Computed values

non-crystalline In–Ga–Zn oxide with [In]:[Ga]:[Zn] = 3:1:1, In atom (bonded to 6 O; 3.09 Å from the defect) at an O vacancy holding two H (charge +2; as one H on metal and a hydroxyl; the missing O was bonded to 3 In; nearest metals In at 1.8 Å, In at 2.5 Å, In at 2.7 Å, Zn at 3.3 Å and In at 3.5 Å) | r²SCAN (remark: such values missed their lab check, which had only other elements; a learned potential made the glass) | quadrupole coupling C_Q of ¹¹⁵In 263 MHz | field-gradient asymmetry η 0.55
InGaZnO₄ quenched into the amorphous state at 270 K ps⁻¹, In atom (with a share of the trapped electrons; neighbours O at 2.04, 2.14, 2.32 and 2.46 Å; nearest metal In at 2.84 Å; 3.39 Å from the defect) at interstitial H (charge -1; as a hydroxyl; nearest metals Ga at 2.3 Å, Ga at 2.3 Å, Zn at 2.4 Å, Zn at 2.5 Å and In at 3.2 Å) | r²SCAN (remark: such values missed their lab check, which had only other elements; a learned potential made the glass; metals trap two of the electrons, and in HSE06 such forms are almost never as stable as charge +1; includes a lasting rearrangement of the glass) | quadrupole coupling C_Q of ¹¹⁵In -330 MHz | field-gradient asymmetry η 0.82
non-crystalline In–Ga–Zn oxide with [In]:[Ga]:[Zn] = 3:1:2, In atom (neighbours O at 2.14, 2.15, 2.20, 2.25 and 2.26 Å; H at 1.78 Å; nearest metal Zn at 3.00 Å; 1.78 Å from the defect) at interstitial H (charge -1; as H on metal; nearest metals In at 1.8 Å, Ga at 2.2 Å, Zn at 2.3 Å, In at 3.1 Å and In at 3.3 Å) | LAK on r²SCAN geometries (remark: such values missed their lab check, which had only other elements; a learned potential made the glass; usually not the lowest form at this charge) | quadrupole coupling C_Q of ¹¹⁵In -235 MHz | field-gradient asymmetry η 0.62
non-crystalline In–Ga–Zn oxide with [In]:[Ga]:[Zn] = 2:2:1, In atom (bonded to 6 O; 3.63 Å from the defect) at interstitial H (charge -1; as a hydroxyl; nearest metals Ga at 2.7 Å, In at 2.7 Å, In at 2.8 Å, In at 2.9 Å and In at 3.1 Å) | r²SCAN (remark: such values missed their lab check, which had only other elements; a learned potential made the glass; metals trap two of the electrons, and in HSE06 such forms are almost never as stable as charge +1) | quadrupole coupling C_Q of ¹¹⁵In -160 MHz | field-gradient asymmetry η 0.68
non-crystalline In–Ga–Zn oxide with [In]:[Ga]:[Zn] = 5:1:6, In atom (bonded to 6 O; to 5 O without the defect; 3.35 Å from the defect) at an O vacancy (charge +2; the missing O was bonded to 2 In and 1 Zn; nearest metals Zn at 2.1 Å, In at 2.4 Å, In at 2.4 Å, Zn at 3.0 Å and In at 3.3 Å) | LAK on r²SCAN geometries (remark: such values missed their lab check, which had only other elements; a learned potential made the glass; includes a lasting rearrangement of the glass) | quadrupole coupling C_Q of ¹¹⁵In 61 MHz
non-crystalline In–Ga–Zn oxide with [In]:[Ga]:[Zn] = 10:1:1, In atom (bonded to 5 O; 2.59 Å from the defect) at an O vacancy (charge +2; the missing O was bonded to 4 In; nearest metals In at 2.1 Å, In at 2.4 Å, In at 2.6 Å, In at 2.6 Å and Zn at 3.4 Å) | r²SCAN (remark: such values missed their lab check, which had only other elements; a learned potential made the glass) | quadrupole coupling C_Q of ¹¹⁵In -378 MHz | field-gradient asymmetry η 0.22
amorphous In2O3, In atom (bonded to 6 O at 2.11 to 2.27 Å), defect-free, quenched sample 1 | r²SCAN (remark: such values missed their lab check, which had only other elements; a learned potential made the glass) | quadrupole coupling C_Q of ¹¹⁵In -69 MHz | field-gradient asymmetry η 0.47
amorphous In-Ga-Zn oxide (In:Ga:Zn = 2:1:1), In atom (bonded to 5 O; 3.99 Å from the defect) at an O vacancy holding one H (charge -1; as H on metal; the missing O was bonded to 3 In and 1 Zn; nearest metals In at 2.0 Å, In at 2.1 Å, Zn at 2.3 Å, In at 2.5 Å and Zn at 3.3 Å) | HSE06 on r²SCAN geometries (remark: such values missed their lab check, which had only other elements; a learned potential made the glass; it may ionize in a larger cell; metals trap two of the electrons, and in HSE06 such forms are almost never as stable as charge +1; includes a lasting rearrangement of the glass) | quadrupole coupling C_Q of ¹¹⁵In 212 MHz
amorphous In-Ga mixed oxide with a molar In-to-Ga ratio of 3:1, In atom (bonded to 6 O; 3.76 Å from the defect) at an O vacancy (charge 0; the missing O was bonded to 3 In; nearest metals In at 1.7 Å, In at 2.0 Å, In at 2.1 Å, In at 3.7 Å and In at 3.7 Å) | HSE06 on r²SCAN geometries (remark: such values missed their lab check, which had only other elements; a learned potential made the glass; the structure isn't a minimum in HSE06; it may ionize in a larger cell) | quadrupole coupling C_Q of ¹¹⁵In 185 MHz
amorphous In-Ga mixed oxide with a molar In-to-Ga ratio of 1:2, In atom (bonded to 6 O; to 5 O without the defect; 2.66 Å from the defect) at interstitial H (charge +1; as a hydroxyl; nearest metals Ga at 2.5 Å, Ga at 2.6 Å, In at 2.7 Å, Ga at 2.7 Å and In at 2.9 Å) | LAK on r²SCAN geometries (remark: such values missed their lab check, which had only other elements; a learned potential made the glass; includes a lasting rearrangement of the glass) | quadrupole coupling C_Q of ¹¹⁵In 256 MHz
non-crystalline In–Ga–Zn oxide with [In]:[Ga]:[Zn] = 5:1:3, In atom (bonded to 6 O at 2.04 to 2.30 Å), no defects, quench #2 | r²SCAN with semicore states (remark: such values missed their lab check, which had only other elements; a learned potential made the glass) | quadrupole coupling C_Q of ¹¹⁵In -218 MHz
amorphous In-Ga mixed oxide with a molar In-to-Ga ratio of 2:1, In atom (bonded to 5 O; to 6 O without the defect; 3.30 Å from the defect) at interstitial H (charge +1; as a hydroxyl; nearest metals Ga at 2.3 Å, Ga at 2.5 Å, In at 2.7 Å, In at 3.1 Å and In at 3.3 Å) | r²SCAN (remark: such values missed their lab check, which had only other elements; a learned potential made the glass; includes a lasting rearrangement of the glass) | quadrupole coupling C_Q of ¹¹⁵In 230 MHz | field-gradient asymmetry η 0.87
amorphous In-Zn oxide (In:Zn = 5:1), In atom (bonded to 5 O; 3.94 Å from the defect) at interstitial H (charge -1; as a hydroxyl; nearest metals In at 2.6 Å, In at 2.7 Å, In at 2.8 Å, In at 2.9 Å and In at 2.9 Å) | LAK on r²SCAN geometries (remark: such values missed their lab check, which had only other elements; a learned potential made the glass; it may ionize in a larger cell; metals trap two of the electrons, and in HSE06 such forms are almost never as stable as charge +1; includes a lasting rearrangement of the glass) | quadrupole coupling C_Q of ¹¹⁵In 97 MHz
non-crystalline In–Ga–Zn oxide with [In]:[Ga]:[Zn] = 4:2:3, In atom (bonded to 6 O at 2.04 to 2.29 Å), no defects, quench #4 | LAK on r²SCAN geometries (remark: such values missed their lab check, which had only other elements; a learned potential made the glass) | quadrupole coupling C_Q of ¹¹⁵In -277 MHz
amorphous In-Zn mixed oxide with a molar In-to-Zn ratio of 2:1, In atom (bonded to 5 O and 1 H; to 5 O without the defect; 2.10 Å from the defect) at interstitial H (charge -1; as H on metal; nearest metals Zn at 1.6 Å, In at 2.1 Å, In at 3.1 Å, In at 3.6 Å and Zn at 3.6 Å) | r²SCAN (remark: such values missed their lab check, which had only other elements; a learned potential made the glass; usually not the lowest form at this charge) | quadrupole coupling C_Q of ¹¹⁵In -203 MHz | field-gradient asymmetry η 0.73
amorphous In-Ga-Zn oxide (In:Ga:Zn = 4:1:1), In atom (bonded to 5 O; 2.63 Å from the defect) at interstitial H (charge +1; as a hydroxyl; nearest metals Zn at 2.5 Å, In at 2.6 Å, Ga at 2.6 Å, In at 2.7 Å and In at 3.0 Å) | HSE06 on r²SCAN geometries (remark: such values missed their lab check, which had only other elements; a learned potential made the glass) | quadrupole coupling C_Q of ¹¹⁵In 204 MHz
amorphous In-Zn mixed oxide with a molar In-to-Zn ratio of 1:2, In atom (bonded to 5 O; 3.93 Å from the defect) at an O vacancy holding one H (charge +1; as H on metal; the missing O was bonded to 1 In and 3 Zn; nearest metals Zn at 1.6 Å, Zn at 2.3 Å, In at 2.3 Å, Zn at 2.9 Å and Zn at 3.6 Å) | HSE06 on r²SCAN geometries (remark: such values missed their lab check, which had only other elements; a learned potential made the glass; includes a lasting rearrangement of the glass) | quadrupole coupling C_Q of ¹¹⁵In -160 MHz
amorphous In-Zn mixed oxide with a molar In-to-Zn ratio of 1:1, In atom (bonded to 6 O at 2.12 to 2.35 Å), no defects, quench #2 | LAK on r²SCAN geometries (remark: such values missed their lab check, which had only other elements; a learned potential made the glass) | quadrupole coupling C_Q of ¹¹⁵In 225 MHz
amorphous In-Zn mixed oxide with a molar In-to-Zn ratio of 1:3, In atom (bonded to 5 O at 2.08 to 2.21 Å), no defects, quench #3 | HSE06 on r²SCAN geometries (remark: such values missed their lab check, which had only other elements; a learned potential made the glass; the sign means little, as η is near 1) | quadrupole coupling C_Q of ¹¹⁵In 161 MHz
non-crystalline In–Ga–Zn oxide with [In]:[Ga]:[Zn] = 2:1:2, In atom (bonded to 5 O; 3.25 Å from the defect) at interstitial H (charge -1; as a hydroxyl; nearest metals Zn at 2.3 Å, Zn at 2.4 Å, In at 2.5 Å, In at 2.7 Å and In at 3.3 Å) | LAK on r²SCAN geometries (remark: such values missed their lab check, which had only other elements; a learned potential made the glass; metals trap two of the electrons, and in HSE06 such forms are almost never as stable as charge +1; includes a lasting rearrangement of the glass) | quadrupole coupling C_Q of ¹¹⁵In -178 MHz